Simulation summary

Crystal & Space group & System & lab value & Theory & Remark & Conduction-band effective mass [m₀] \\
\hline
RbScTe2 & P6_3/mmc, No. 194 & - & - & mTASK & - & 0.72 \\
MgHg2ZnTe4 & R3m & - & - & r2SCAN meta-GGA & - & 0.05 \\
CaBi2TiO6 & R3, No. 146 & at 16 GPa & - & AM05 & doubtful & 1.22 \\
GaAl7P2As6 & Pm, No. 6 & ε_biax = -1% in the (100) plane & - & DFT (PBEsol) & - & 0.32 \\
AuGaSe2 & P4_2/m, No. 84 & - & - & DFT (PBEsol) & - & 0.66 \\
SrMnCl4 & P2/m, No. 10 & - & - & r2SCAN+rVV10 & doubtful & 1.55 \\
MgZn6S6Se & R3m, No. 160 & at 0.5 GPa & - & r2SCAN meta-GGA & - & 0.19 \\
MgAg2SiSe4 & I-42m, No. 121 & - & - & HSE06 hybrid DFT & - & 0.18 \\
SrPtH4 & Immm, No. 71 & - & - & r2SCAN meta-GGA & - & 0.30 \\
Y3ScO6 & R3, No. 146 & - & - & HSE06 hybrid DFT & - & 0.61 \\
Rb2NaFeBr6 & Fm-3m, No. 225 & at the lattice parameters of Cs2NaFeBr6 & - & r2SCAN meta-GGA & doubtful & 3.01 \\
NaSb & P2_1/c, No. 14 & - & - & r2SCAN meta-GGA & - & 0.30 \\
Ga2Te5 & I4/m, No. 87 & [001]–[100] shear strain: +3.38% & - & r2SCAN meta-GGA & doubtful & 0.21 \\
Zn2Al2N2SO & Pm, No. 6 & - & - & MS1 & - & 0.26 \\
KNaNb2O6 & Pmm2, No. 25 & - & - & AM05 & - & 0.46 \\
LaSn2BiO6 & R-3, No. 148 & uniaxial [11-20] strain of +1.5% & - & r2SCAN meta-GGA & - & 0.82 \\
C10H6Tl2F4N4 & C2/m, No. 12 & - & - & PBEsol+D3 & - & 2.93 \\
B6As5Sb & Cm & - & - & mTASK & doubtful & 0.27 \\
W4S3Se5 & Pm, No. 6 & (001) plane strained biaxially by +1.6%, remaining dimensions unchanged & - & r2SCAN+D3(BJ) & - & 0.45 \\
CsKTeSe & P3m1, No. 156 & at the lattice parameters of CsRbTeSe & - & PBEsol+D3(BJ) & - & 0.35 \\
BiSbO4 & Cmmm, No. 65 & - & - & optPBE-vdW & - & 0.38 \\
anticotunnite Li2O & - & at 8 GPa & - & r2SCAN meta-GGA & doubtful: two programs disagree under PBEsol & 0.96 \\
TaVO5 & Pmc2_1, No. 26 & ε_biax = +3% in the (001) plane & - & DFT (PBEsol) & - & 1.47 \\
InAl3Se4 & P6_3mc, No. 186 & - & - & rev-vdW-DF2 & - & 0.46 \\
fcc Kr & Fm-3m, No. 225 & - & electron mass 0.5 m_e (solid, from Wannier series of methyl iodide impurity, impurity absorption spectra) & PBEsol+D3+SOC & - & 0.47 \\
MgCd2Zn3Te6 & Cm & -0.75% biaxial strain in the (010) plane & - & r2SCAN meta-GGA & - & 0.12 \\
Ga4AlP2As3 & Imm2, No. 44 & (010) plane strained biaxially by +2.4%, remaining dimensions unchanged & - & DFT (PBEsol) & - & 0.05 \\
ScAl2Ga2N5 & C2, No. 5 & - & - & DFT (PBEsol) & doubtful: it relaxed to a cell whose proportions differ from the given one's by over 8% & 0.48 \\
C4H8N2O4 & C2/m, No. 12 & [100]–[010] shear strain: +3.6% & - & rVV10 & doubtful & 1.82 \\
NaLiSnF6 & P312, No. 149 & - & - & OFR2 & - & 0.72 \\
CsO2Cl & Cmcm, No. 63 & (100) plane strained biaxially by +3%, remaining dimensions unchanged & - & HSE06 hybrid DFT & doubtful & 0.94 \\
Zr2N2O & I4/mmm & +2% biaxial strain in the (100) plane & - & SCAN+rVV10 & doubtful & 0.39 \\